Computed values

* Mn1 Sn2 (#140): MACE-MPA-0 (machine-learned potential) formation energy from the elements -0.02 eV per atom; vs experimental value: formation enthalpy -27.4 kJ/mol (tetragonal, 298 K)
* PbCl2-type CdF2, same cell size and shape as CaF2: HSE06 calculated E_gap 4.71 eV; vs experimental value: unstrained CdF2 (Fm-3m): band gap 8.0 eV (approximate)